DFT results

When the etch step (*N)SiF3 + HF(g) + HF(g) → *NH + HF(g) + SiF4(g) (HF breaking the last Si-N back bond, with a second HF as the proton's relay; once the site has reacted with 2 HF; the site also has a dative bond to *NH2) on a-Si3N4 surface model with 4.3 NH2 sites and 4.3 NH sites per nm² (at the Si that starts bonded to F at 1.61, F at 1.61, F at 1.63, N at 1.73 and N at 2.15 Å, whose 1.73 Å bond breaks, 1.16 nm² cell) is calculated with HSE06-D3(BJ)//r2SCAN+rVV10 with a ωB97M-V cluster correction (remark: not checked against measurements; one patch of a glass that a learned potential made; one site of one small amorphous model; the surface is metastable, as it has a lower form), the total binding energy of the two coadsorbed reactants relative to the free molecules and surface (negative if bound) is -1.40 eV.
When the reaction O-VCl3* + H2O + H2O → O-VCl2(OH)* + HCl + H2O (co-reactant's ligand exchange; following O-H* + VCl4 → O-VCl3* + HCl; the grafted V is bonded to one O and one OH of the surface) on SiO2(101) surface (α-cristobalite) bearing 4.9 OH/nm² as single silanols (1.63 nm² cell) is calculated with rev-vdW-DF2//r2SCAN+rVV10 (remark: not checked against measurements), the adsorption energy of both molecules together, before reaction, negative if bound is -1.46 eV, the reaction energy ΔE, separated reactants → separated products is 0.04 eV, the energy change from separated reactants to products still adsorbed on the surface is -0.70 eV and the total desorption energy for the two gaseous byproducts is 0.74 eV.
When the etch step (*Ge)(*GeH)2GeH + HF(g) + H2O(g) → (*GeH)2GeHF + *GeH + H2O(g) (HF breaking the Ge-Ge back bond, with H2O as the proton's relay) on H-covered Ge(110) with one adatom bound to each topmost Ge (1.36 nm² cell) is calculated with rev-vdW-DF2//r2SCAN+rVV10 (remark: not checked against measurements), the total binding energy of the two coadsorbed reactants relative to the free molecules and surface (negative if bound) is -0.66 eV, the overall reaction energy (isolated reactants to isolated products) is 0.18 eV, the relative energy of the adsorbed product state (separated reactants = 0) is 0.12 eV and the desorption energy of the gas-phase product is 0.06 eV.